Simulation summary

rev-vdW-DF2//r²SCAN+rVV10 run on clean (110) surface of molybdenum, reaction SiH2(NEt2)2 → C8H21N2Si* + H* (by C-H scission; SiH2(NEt2)2 = bis(diethylamino)silane) at a full inhibitor layer of aniline (bound by aniline → C6H6N* + ½ H2; 2.6 per nm²), in-plane cell area 1.54 nm² (remark: not checked against measurements) finished: transition-state energy (relative to the separated reactants) = 2.02 eV, activation barrier (from the adsorbed state) = 2.70 eV, shift of the transition-state energy by the inhibitor (inhibited less uninhibited surface, each at its best site) = 4.60 eV, reaction energy (from the separated reactants to the adsorbed products) = 1.77 eV
r²SCAN-D4/SMD//B3LYP-D4 run on Si-Br scission by OH⁻ (aq., Si(SiH₃)₃-Br cluster for post-halogen-etch Si), direct mechanism with no adduct intermediate, 3 additional explicit waters, etchant concentration 1 mol/L (remark: this method missed its lab check; rough, as its top isn't a saddle) finished: Gibbs energy barrier at 25 °C (largest rise from the reactants or any minimum reached first) = 40.1 kJ/mol, log10 of the Eyring rate per bond in s⁻¹ (25 °C, 1 mol/L of etchant) = 5.8
ωB97M-V//ωB97X-D3(BJ) run on the gas-phase dissociative electron attachment e⁻ + GeHCl2 → GeHCl + Cl⁻ (remark: not checked against measurements) finished: thermochemical threshold energy at 0 K = -1.05 eV
r²SCAN+rVV10//rev-vdW-DF2 run on reaction RhCl3* + Si* → RhCl2* + SiCl* on Si-terminated MnP-type RhSi(011) (axes b < a < c) (remark: the same calculation in rev-vdW-DF2 missed its lab check; the saddle has no imaginary mode on a rigid slab; the barrier may be too low, as DFT didn't follow the whole path) finished: activation barrier from the separately adsorbed reactants = 0.28 eV
r2SCAN run on alpha-quartz silica, (N_O–Liᵢ) defect complex, charge +1, C1 symmetry, local vibrational mode: the only one, in a phonon gap (remark: its lab check passed, but had no case like this) finished: harmonic wavenumber = 997 cm-1, harmonic wavenumber (¹⁵N in place of ¹⁴N at the defect's N) = 983 cm-1, harmonic wavenumber (¹⁸O in place of ¹⁶O at a nearby O) = 969 cm-1
r2SCAN run on polar orthorhombic (Pca21) Hf0.5Zr0.5O2 with La on 3.12% of the cation sites, Al on 3.12% of the cation sites and compensating vacancies on 1.56% of the O sites, stress-free, one quasi-random Hf15Zr15LaAlO63 cell, uniform polarization reversal with oxygen crossing the cation planes, through Pbcm (remark: not checked against measurements) finished: switching barrier = 151.2 meV per formula unit, energy of the reversed state relative to the start, with the dopants left in place = 2.6 meV per formula unit, spontaneous polarization (half the charge switched along c) = 68.9 μC/cm²
PBE0-D3(BJ) on r²SCAN+rVV10 geometries run on hydrogenated amorphous silicon carbonitride (SiCN:H) with 21% H (modelled as Si46N32C26H28), reaction Si-C + HF → Si-F + H-C of one molecule with one Si-C bond, at one 1.96 Å bond picked for a low transition state, with the attacked Si bonded to 1 N and 3 C, and the leaving C to 4 Si at angles of 85°, 110° and 132° to the bond (remark: not checked against measurements; the glass is a bond-switching model; this glass's gap and easiest reactions may be those of defects) finished: energy of the molecule beside the bond before it reacts (relative to the free gas and the empty glass) = -0.65 eV
ωB97M-V//r²SCAN+rVV10 run on β-Si3N4(0001) with 6.0 NH2 and 6.0 NH per nm², etch step (*N)Si(OH)3 + H2O(g) → *NH + Si(OH)4(g) (H2O breaking the last Si-N back bond; once the site has reacted with 2 H2O), 1.50 nm² cell (remark: not checked against measurements) finished: adsorption energy before reaction (negative if bound) = -0.54 eV, reaction energy (from the separated reactants to the separated products) = -0.06 eV, reaction energy (from the separated reactants to the adsorbed products, before desorption) = -1.25 eV, desorption energy of the gaseous product = 1.19 eV
transition-state theory on rev-vdW-DF2//r²SCAN+rVV10 run on clean (0001) surface of ruthenium, reaction HfCpCl3 → Hf(C5H5)Cl2* + Cl* (HfCpCl3 = trichloro(cyclopentadienyl)hafnium) at a full inhibitor layer of (dimethylamino)trimethylsilane (bound by SiMe3(NMe2) → SiC5H14N* + ½ H2; 1.9 per nm²), in-plane cell area 1.57 nm², pressure of the gas 10 Pa (remark: not checked against measurements; from a constrained structure, not a true saddle; the inhibitors move aside, over an unknown barrier; the top may be a constrained point on the way into the layer; with estimated vibrations) finished: Arrhenius activation energy of the reaction from the adsorbed state (250 °C) = 0.57 eV, log10 of the rate constant of the reaction from the adsorbed state in s⁻¹ (250 °C) = 6.6, log10 of the reverse rate constant in s⁻¹ (250 °C) = 2.6, log10 of the forward rate per site in s⁻¹, ignoring the reverse reaction (250 °C) = -3.8
r2SCAN run on Zr-alloyed polar Pca2₁ HfO₂ with Zr on 75% of cation sites, zero external stress, one special quasi-random Zr₂₄Hf₈O₆₄ cell, domain-wall-free switching with interchange of the spacer and polar layers (remark: not checked against measurements) finished: energy of the reversed state relative to the start, with the dopants left in place = 0.1 meV per formula unit, spontaneous polarization (half the charge switched along c) = 51.9 μC/cm²
RPBE//rev-vdW-DF2 run on CH₂NH₂* → CH₂NH* + H* on Al/Sc-terminated Al₃Sc(111) finished: activation barrier from the adsorbed reactant = 1.25 eV
r2SCAN run on substitutional S on Ni sites at the (110) twin boundary of MnP-type NiSi, solute swapped for a Ni atom 2.9 Å from the plane of the boundary, one per 0.68 nm² of boundary area (remark: not checked against measurements) finished: segregation energy from a substitutional site in bulk NiSi (negative if bound) = -0.59 eV
r2SCAN run on amorphous InGaZnO4 of low density (5.24 g/cm³), H atom (nearest O at 0.967 and 2.61 Å; its O has Zn at 1.95 Å (which has 3 O), Zn at 2.07 Å (4 O), In at 2.58 Å (5 O)) at an O vacancy holding two H (charge +1; as one H on metal and a hydroxyl; the missing O was bonded to 1 In, 1 Ga and 1 Zn; nearest metals Ga at 1.7 Å, Zn at 2.0 Å, Zn at 2.9 Å, In at 3.0 Å and In at 3.6 Å) (remark: not checked against measurements; a learned potential made the glass) finished: isotropic ¹H hyperfine coupling = 0.0 MHz, principal ¹H hyperfine value (smallest in size) = 0.2 MHz, principal ¹H hyperfine value (middle in size) = 0.7 MHz, principal ¹H hyperfine value (largest in size) = -0.9 MHz
r²SCAN+rVV10 run on scandium-doped zinc blende AlN, 58.3 at.% on the cation sublattice, fully relaxed, single Sc₂₈Al₂₀N₄₈ SQS finished: lattice constant a = 4.655 Å
r2SCAN run on GaN (space group P63mc) doped with 2.7×10²¹ cm⁻³ Si (6.25% of the N sublattice), neutral dopants on a regular lattice, r2SCAN cell of the dopant-free crystal, SOC off (remark: not checked against measurements; the valence band edge is ill-defined) finished: calculated mean energy of the lowest majority-spin impurity band in the gap (above the valence band edge) = 0.79 eV, calculated bottom of the lowest majority-spin impurity band in the gap (above the valence band edge) = 0.46 eV, calculated top of the lowest majority-spin impurity band in the gap (above the valence band edge) = 1.76 eV, filling of the lowest majority-spin impurity band in the gap = 97 %, share on Si of the lowest majority-spin impurity band in the gap = 23 %, share on Si's neighbors of the lowest majority-spin impurity band in the gap = 28 %
a mean-field microkinetic model on RPBE//rev-vdW-DF2 (worse than guessing on published processes) run on thermal ALD of CuAl2 on Al-terminated θ-CuAl2(001) from [CuI]3, then Al(N(CH3)2)3, then H2, doses: 10 Pa for 2 s then 100 Pa for 10 s then 100 Pa for 10 s, with 5 s purges (remark: this model missed its lab check; growth from the precursor alone may be false; saturation is unsure, as dense layers rebuild the surface; no growth of CuAl2, with solid C favoured; that may be false, as this functional puts deposition too far uphill; a gap in growth may be false, as a full layer can jam in the model) finished: net Al growth per cycle (200 °C) = 0.00 atoms/nm², net Cu growth per cycle (200 °C) = 0.062 atoms/nm²
DD-PBE0 run on substitutional N at the O site in a-InGaZnO with In:Ga:Zn = 2:1:1, O site, original bond lengths 1.79 Å (Ga), 1.93 Å (Zn), 2.08 Å (In) (remark: a learned potential made the glass; not checked against measurements, and a related check on crystals missed; a single hole may be bound too weakly; one site in one model) finished: transition level below conduction band (+1/0) = 0.97 eV, transition level below conduction band (0/-1) = 0.39 eV, transition level above valence band (+1/0) = 2.24 eV, transition level above valence band (0/-1) = 2.81 eV
ωB97M-V//ωB97X-D3(BJ) run on gaseous SbH(SMe), name: hydrido(methanethiolato)antimony (remark: not checked against measurements) finished: adiabatic ionization energy = 7.45 eV
HSE06 on r²SCAN geometries run on a-In-Ga-O (cation ratio In:Ga = 2:1), O atom (bonded to 2 In and 2 Ga at 1.91 to 2.26 Å), defect-free, melt-quenched sample 1 (remark: such values missed their lab check; a learned potential made the glass) finished: quadrupole coupling C_Q of ¹⁷O = 2.33 MHz
ωB97M-V//r²SCAN+rVV10 run on HCOOH adsorbed on hydroxylated hexagonal La2O3(0001), with 10.0 OH per nm², coverage 0.83 per nm², intact (remark: not checked against measurements; one of several forms of this termination; the surface is metastable, as it has a lower form; at best metastable, as a reacted form is lower in r2SCAN+rVV10; a bond of the surface opens) finished: adsorption energy (negative if bound) = -0.57 eV
LAK on r²SCAN geometries run on a-In-Zn-O (cation ratio In:Zn = 2:1), Zn atom (bonded to 4 O; 3.02 Å from the defect) at an O vacancy holding two H (charge 0; as two H on metals; the missing O was bonded to 2 In and 2 Zn; nearest metals In at 2.1 Å, Zn at 2.2 Å, Zn at 2.3 Å, In at 2.3 Å and Zn at 3.3 Å) (remark: such values missed their lab check; a learned potential made the glass; the sign means little, as η is near 1) finished: quadrupole coupling C_Q of ⁶⁷Zn = -21.1 MHz
r²SCAN+rVV10 run on one Nb atom on defect-free freestanding single-layer GaS (remark: not checked against measurements; the top is a crossing of two electronic states; the highest hop lies on one face, not in the crossing; a lower state that displaces an atom of the sheet isn't counted) finished: barrier to pass through the sheet from its deepest site = 1.93 eV
ωB97M-V/SMD//B3LYP-D4 run on wet-chemical oxidation by aqueous HO₂⁻ of the Si-H bond in SiHF₂-H, 3 extra explicit H2O, [etchant] = 1 M, multistep oxidation pathway (remark: this method missed its lab check; probably too high, as this functional overestimates saddles with a long O-O bond) finished: Gibbs energy of the fifth transition state relative to the separated reactants (H-O forms, Si-H breaks, O-O breaks and H transfer, 25 °C) = 27.0 kJ/mol
RPBE run on Ni (nickel) in No. 225, Al_Ni (remark: this method missed its lab check) finished: change in formation energy at a hydrostatic volume change of -1.5% = 28 meV, change in formation energy at a hydrostatic volume change of +1.5% = -28 meV, change in formation energy at -2% biaxial strain in the (111) plane = 55 meV, change in formation energy at +2% biaxial strain in the (111) plane = -51 meV, change in formation energy at -1% strain under uniaxial stress along [100] = 5 meV, change in formation energy at +1% strain under uniaxial stress along [100] = -6 meV
r²SCAN+rVV10 on rescaled rev-vdW-DF2 geometries run on inward transport of atomic oxygen at the TaSi₂ (10-12) facet terminated by silicon, O overlayer of areal density 4.9 nm⁻² (5 atoms per cell), most weakly held atom penetrating from its optimal site on the surface to its optimal site no more than 2.15 Å beneath it, remainder left adsorbed (remark: not checked against measurements; the saddle leads to a state with a displaced host atom) finished: overall barrier (without zero-point energy) = 1.65 eV
r²SCAN on r²SCAN+rVV10 geometries run on bare α-Al₂O₃ (0001) substrate, surface O atom (bonded to 3 Al, and to Ga of the adsorbate; level with the adsorbate-free surface's top heavy atom) beside intact adsorbed GaMe3, coverage = 0.73/nm2 (remark: at best metastable, as a reacted form is lower) finished: Bader charge of O (ground state) = -1.58 e, Bader charge of O (with the core hole, counting its charge) = -0.94 e
LAK + defect scattering theory run on TiSi2 in Fddd, Ni on Ti's site, with a the shortest axis and c the longest (remark: not checked against measurements) finished: residual resistivity in the dilute limit (averaged over directions) = 40.5 μΩ cm per at.%
rev-vdW-DF2 run on the reaction Ir(acac)(CO)2* → Ir(CO)2* + acac* on Si-terminated IrSi(011) (axes b < a < c), acac: acetylacetonate finished: Ir-O distance in the transition state (breaking bond) = 2.60 Å, magnitude of the transition state's imaginary frequency (rigid slab) = 61 cm-1, net Bader charge on the adsorbate in the transition state = -1.26 e, zero-point correction to the forward barrier = -0.03 eV
harmonic transition-state theory on r²SCAN+rVV10//rev-vdW-DF2 run on decomposition of (CH₃)₃CN* to CH₃C(CH₂)(CH₃)N* + H* over silicon-terminated tetragonal MoSi₂(112) with preadsorbed nitrogen (7.3 atoms/nm²), slab cell with a surface area of 1.24 nm² (remark: the same calculation in rev-vdW-DF2 missed its lab check on clean surfaces' barriers; the surface itself rearranges; the layer rearranges into a higher form than its reference, and a lower one may exist; the layer has a lower arrangement that the search missed; may include a further rebuilding of the surface; may be too fast, as any rise to the separated fragments isn't counted) finished: log10 of the backward rate constant in s⁻¹ (300 °C, per site at unit coverages) = -7.7
r²SCAN+rVV10 run on polar o-phase (Pca21) Hf₀.₅Zr₀.₅O₂ (011) film with 12 layers of metal ions and vacuum on both sides, polarized along c, alternating planes of hafnium and zirconium, F⁻ attached to the positive face and fluorine substituted for oxygen on the negative face, 1 of each per 37 Å² (remark: not checked against measurements) finished: change from the bulk in the spacing between cation layers 1 and 2 (counted from the polarization's positive face) = -21.5 %, change from the bulk in the spacing between cation layers 2 and 3 (counted from the polarization's positive face) = 10.1 %, change from the bulk in the spacing between cation layers 3 and 4 (counted from the polarization's positive face) = -2.7 %, change from the bulk in the spacing between cation layers 4 and 5 (counted from the polarization's positive face) = 1.7 %, change from the bulk in the spacing between cation layers 5 and 6 (counted from the polarization's positive face) = -0.8 %, change from the bulk in the spacing between cation layers 6 and 7 (counted from the polarization's positive face) = 0.5 %
CCSD(T)//ωB97X-D3(BJ) run on the gas-phase dissociation Et2S2 → CH3CH2S + CH3CH2S, parent molecule: diethyl disulfide (remark: not checked against measurements) finished: bond dissociation energy at 0 K = 2.76 eV
B3LYP-D4/C-PCM with no outer waters run on aqueous [BiF2(H2O)5]⁺, distorted pentagonal bipyramidal, singlet finished: O-H bond length of the most positive H = 0.972 Å, zero-point energy = 316.6 kJ/mol, coordination number of Bi = 7